DFT results

anatase titanium dioxide, H_i-Mg_Ti, charge 0, spin 1/2, about Cs symmetry, nucleus: Ti with 6 O at 1.84 to 2.06 Å, 2.06 Å from the atom with the most spin, the higher in isotropic coupling's size of 2 such by DD-PBE0 on HSE06 geometries (remark: this charge is never the stable one) -> isotropic hyperfine parameter a for ⁴⁷Ti 3.07 MHz, axial component of the ⁴⁷Ti hyperfine tensor, (A∥ − a_iso)/2 -0.18 MHz, quadrupole coupling constant eQV_zz/h for titanium-47 15.4 MHz, site spin magnetisation (Voronoi-cell integration) -0.023 electrons